{"formula": "Zn2SSe", "sg": "I41/amd", "case": "at 2 GPa", "xc": "GGA-PBEsol", "theoretical band gap [eV]": 0.0}
{"formula": "BiNaSSe", "sg": "R3m", "xc": "r²SCAN", "volume [Å³ per atom]": 25}
{"formula": "ScLaPt2Al2", "sg": "P-3m1", "case": "at 8 GPa", "xc": "vdW-DF3-opt1", "density of states within about 0.2 eV of the Fermi level [states/eV per atom]": 0.577}
{"formula": "AlCuRuIr", "sg": "F-43m", "xc": "GGA-PBEsol", "elastic Debye temperature [K]": 421.8}
{"formula": "ZnNiHf4", "sg": "Cmmm", "xc": "GGA-PBEsol", "remark": "without LO-TO splitting", "highest zone-center phonon [cm⁻¹]": 185}
{"formula": "AlAsO4", "sg": "I-4", "case": "+3% biaxial strain in the (001) plane, other dimensions held", "xc": "HSE", "remark": "doubtful: two programs disagree under PBEsol", "shortest distance from O to its first shell of neighbours [Å]": 1.675}
{"formula": "ZnHf2N", "sg": "R-3m", "xc": "r²SCAN", "remark": "without LO-TO splitting", "highest zone-center phonon [cm⁻¹]": 528}
{"formula": "PdRuSc2", "sg": "P4/mmm", "xc": "HISS", "density of states within about 0.2 eV of the Fermi level [states/eV per atom]": 0.209, "mean Fermi velocity [10⁵ m/s]": 7.067}